Calculated properties

rubidium copper cadmium chloride (Rb3CuCd2Cl9) (#12) | r²SCAN+U+rVV10 | mean atoms-in-molecules (AIM) basin volume for Rb 28.0 Å^3 | mean atoms-in-molecules (AIM) basin volume for Cu 10.6 Å^3 | mean atoms-in-molecules (AIM) basin volume for Cd 15.3 Å^3 | mean atoms-in-molecules (AIM) basin volume for Cl 29.7 Å^3
CuKPuS2Se (#11) | r²SCAN+rVV10 | mean atoms-in-molecules (AIM) basin volume for K 20.8 Å^3 | mean atoms-in-molecules (AIM) basin volume for Cu 13.6 Å^3 | mean atoms-in-molecules (AIM) basin volume for Pu 19.0 Å^3 | mean atoms-in-molecules (AIM) basin volume for Se 33.2 Å^3 | mean atoms-in-molecules (AIM) basin volume for S 30.7 Å^3
intermetallic TaCoRh2 (#123) | r2SCAN | mean atoms-in-molecules (AIM) basin volume for Ta 12.4 Å^3 | mean atoms-in-molecules (AIM) basin volume for Co 11.4 Å^3 | mean atoms-in-molecules (AIM) basin volume for Rh 15.9 Å^3
Sr2YPaN4 (P2/m) | r2SCAN | mean atoms-in-molecules (AIM) basin volume for Sr 17.3 Å^3 | mean atoms-in-molecules (AIM) basin volume for Y 13.5 Å^3 | mean atoms-in-molecules (AIM) basin volume for Pa 17.0 Å^3 | mean atoms-in-molecules (AIM) basin volume for N 16.9 Å^3
Rb2LiScCl6 (Fm-3m) | r²SCAN+rVV10 | mean atoms-in-molecules (AIM) basin volume for Rb 27.2 Å^3 | mean atoms-in-molecules (AIM) basin volume for Li 3.6 Å^3 | mean atoms-in-molecules (AIM) basin volume for Sc 9.4 Å^3 | mean atoms-in-molecules (AIM) basin volume for Cl 30.5 Å^3
sodium uranium chloride (NaUCl6) (#12) | r²SCAN+rVV10 | mean atoms-in-molecules (AIM) basin volume for Na 9.3 Å^3 | mean atoms-in-molecules (AIM) basin volume for U 17.2 Å^3 | mean atoms-in-molecules (AIM) basin volume for Cl 33.1 Å^3
C6H4IN3 (#64) | r²SCAN+rVV10 | mean atoms-in-molecules (AIM) basin volume for C 10.9 Å^3 | mean atoms-in-molecules (AIM) basin volume for H 4.6 Å^3 | mean atoms-in-molecules (AIM) basin volume for N 15.4 Å^3 | mean atoms-in-molecules (AIM) basin volume for I 46.5 Å^3
intermetallic YIrPdIn (#216) | r2SCAN | mean atoms-in-molecules (AIM) basin volume for Y 13.4 Å^3 | mean atoms-in-molecules (AIM) basin volume for Ir 24.5 Å^3 | mean atoms-in-molecules (AIM) basin volume for Pd 19.8 Å^3 | mean atoms-in-molecules (AIM) basin volume for In 17.2 Å^3
C7H5N5 (#11) | r²SCAN+rVV10 | mean atoms-in-molecules (AIM) basin volume for C 8.6 Å^3 | mean atoms-in-molecules (AIM) basin volume for H 6.0 Å^3 | mean atoms-in-molecules (AIM) basin volume for N 16.1 Å^3
europium vanadium oxide (Eu3VO6) (#36) | r2SCAN | mean atoms-in-molecules (AIM) basin volume for Eu 17.2 Å^3 | mean atoms-in-molecules (AIM) basin volume for V 8.0 Å^3 | mean atoms-in-molecules (AIM) basin volume for O 15.5 Å^3
CaGa2Al (Pnma) | r2SCAN | mean atoms-in-molecules (AIM) basin volume for Ca 14.9 Å^3 | mean atoms-in-molecules (AIM) basin volume for Ga 28.0 Å^3 | mean atoms-in-molecules (AIM) basin volume for Al 13.5 Å^3
lithium zirconium sulfide (Li2ZrS3) (#12) | r2SCAN | mean atoms-in-molecules (AIM) basin volume for Li 3.7 Å^3 | mean atoms-in-molecules (AIM) basin volume for Zr 12.2 Å^3 | mean atoms-in-molecules (AIM) basin volume for S 29.5 Å^3